Simulation summary

## clean TiN(100), reaction ZnEt2 → C4H9Zn* + H* (by C-H scission, on the surface's metal atoms; ZnEt2 = diethylzinc), cell footprint 1.16 nm², gas pressure set to 10 Pa
transition-state theory on optB88-vdW//r2SCAN+rVV10 results
remark: r2SCAN+rVV10 missed its lab check on sticking probabilities; assumes that the H is carried off
log10 of the net rate per site in s⁻¹ at 150 °C, for this reaction in the absence of competing ones: -8.0
log10 of the net rate per site in s⁻¹ at 250 °C, for this reaction in the absence of competing ones: -6.6
log10 of the net rate per site in s⁻¹ at 350 °C, for this reaction in the absence of competing ones: -5.6
log10 of the net rate per site in s⁻¹ at 450 °C, for this reaction in the absence of competing ones: -4.9

## MoSi₂ (space group I4/mmm, no. 139), free-standing [110] nanowire (d = 1.26 nm), modeled as a periodic Mo₁₄Si₂₈ cell of 42 atoms
PBEsol on rescaled r2SCAN geometries results
remark: functionals differ widely on its moments; its moments gain little, and may vanish with more k-points
N(EF): 0.716 states/(eV atom)

## the gas-phase dissociative electron attachment e⁻ + GaMe(O2CH) → GaMe + O2CH⁻
B2GP-PLYP-D3(BJ)//ωB97X-D3(BJ) results
remark: not checked against measurements
0 K thermochemical threshold energy: -0.28 eV

## c-Si, Zr interstitial, charge +1, spin 3/2, about Td symmetry, nucleus: Si with 4 Si at 2.35 to 2.36 Å, 8.06 Å from the atom with the most spin, mean of 24 alike
r2SCAN on HSE06 geometries results
remark: the isotropic part lacks core polarization
A_iso(²⁹Si): -2.33 MHz
²⁹Si dipolar hyperfine coupling T (A∥ = a_iso + 2T): -0.07 MHz

## hydroxylated (1̄11) surface of monoclinic ZrO₂, with 4.5 bridging OH groups per nm², reaction C4H12NSi* + H2O → C4H13NOSi + H* at a full inhibitor layer of bis(dimethylamino)dimethylsilane (bound by SiMe2(NMe2)2 + H* → SiC4H12N* + C2H7N; 2.3 per nm²), cell footprint 1.33 nm², gas pressure set to 10 Pa
transition-state theory on HSE06-D3(BJ)//r2SCAN+rVV10 results
remark: r2SCAN+rVV10 missed its lab check on layers' densities and losses; a higher saddle may lie on the way; with estimated vibrations
log10 of the first-order rate constant for reaction of the adsorbed species, in s⁻¹, at 250 °C: -1.5

## Cu(100) substrate with a pseudomorphic Fe coating, 3-layer film
r2SCAN+rVV10 results
workfunction: 4.79 eV
d_min between first-ML atoms and substrate Cu: 2.58 angstrom
Bader atomic charge averaged over the first layer: 0.14 e
unsigned Hirshfeld spin moment per atom in the outermost layer: 2.97 μ_B
εd − EF (top layer): -1.18 eV

## N on O's site in amorphous InGaZnO4, at an O site originally bonded to Ga at 1.84 Å, Zn at 1.96 Å, In at 2.19 Å, Fermi level at the conduction band minimum, against ½N2 and ½O2
DFT (r2SCAN) results
remark: a learned potential made the glass; not checked against measurements, and a related check on crystals missed; one site in one model; includes a lasting rearrangement of the glass
formation energy in charge state +1: 5.42 eV
formation energy in charge state -1: 4.23 eV

## oxygen vacancy after addition of 2 H in the near-interface region of Al₂O₃ (amorphous) on In₂O₃(001) (bixbyite), 0.0 Å away from interface 1, within the bixbyite In₂O₃
hybrid DFT (HSE06) results
remark: one site in one model; the passivant doesn't stay bonded at the defect; a nearby site is lower; a lower state of another sort isn't counted; its depth differs with its charge; this method missed its lab check
ε(+4/+2) relative to the valence band maximum of bixbyite In₂O₃: 1.45 eV